{"formula": "Si: the Si(001) surface with 1 P and 2 H added, and 2 Si removed, structure 6c5f7c", "xc": "DFT (r2SCAN)", "ΔE vs. initial structure [eV]": 0.01}